Computed values

crystal, symmetry, case, theory, plasma energy of the conductivity under 0.5 eV by DMFT [eV]
cubic Hf₂Mn intermetallic, Fd3̄m, -, "r2SCAN+DMFT at 600 K with a fixed double counting, paramagnetic, from the conductivity under 0.5 eV", 3.54
Sc4TiN4, I4/m, -, "r2SCAN+DMFT at 600 K with no U on the anions, paramagnetic, from the conductivity under 0.5 eV", 3.65
antiperovskite RhFe₃N, -, -, "r2SCAN+DMFT at 600 K with no U on the anions and a fixed double counting, paramagnetic, from the conductivity under 0.5 eV", 5.29
tetragonal scandium titanium nitride ScTi₄N₄, I4/m, "double counting: following, bands: r2scan, kelvin: 600, wavelength: 5000", "r2SCAN+DMFT at 600 K with no U on the anions, paramagnetic, from the conductivity under 0.5 eV", 4.37